DFT results

Calculations on orthorhombic ordered In₀.₅Al₁.₅O₃ (Pbcn) with DFT (r2SCAN) yield a formation energy of -2.9 eV per atom.

With DFT (r2SCAN), we obtain for MnIr2Al4 (R-3m) a formation energy of -0.8 eV per atom.

Calculations on tetragonal TiYN (P-42₁m) with DFT (r2SCAN) yield a formation energy of -1.3 eV per atom.

Calculations on monoclinic TiMnCu₂O₆ (P2/m) with r2SCAN+U yield a formation energy of -1.8 eV per atom.

With DFT (r2SCAN), we obtain for triclinic RuIn₂O₅ (P1) a formation energy of -1.5 eV per atom.

With DFT (r2SCAN), we obtain for rhombohedral In₂Sc₂N₃ (R-3m) a formation energy of -1.1 eV per atom.

Calculations on triclinic SnPtO (P-1) with r2SCAN+rVV10 yield a formation energy of -1.1 eV per atom.

With DFT (r2SCAN), we obtain for LaYSc2O6 (Pmc21) a formation energy of -3.8 eV per atom.

With r2SCAN+rVV10, we obtain for monoclinic MgGe₂Bi₂ (C2/m) a formation energy of 0.0 eV per atom.

With DFT (r2SCAN), we obtain for rhombohedral Cu₂W₅V₃ (R-3m) a formation energy of 0.1 eV per atom.

With r2SCAN+rVV10, we obtain for CTeO5 (P4/nmm) a formation energy of -0.8 eV per atom.

Calculations on CrSn3P4 (R-3m) with r2SCAN+rVV10 yield a formation energy of -0.1 eV per atom.

With DFT (r2SCAN), we obtain for hexagonal Cu₅LaSi (P-62m) a formation energy of -0.2 eV per atom.

Calculations on tetragonal HgTiNa (P4/nmm) with DFT (r2SCAN) yield a formation energy of -0.1 eV per atom.

Calculations on triclinic ordered TlSbTe₀.₂₅S₁.₇₅ (P1) with vdW-DF-cx yield a formation energy of -0.3 eV per atom.

Calculations on orthorhombic Al₂PrLaO₆ (Pmma) with DFT (r2SCAN) yield a formation energy of -3.6 eV per atom.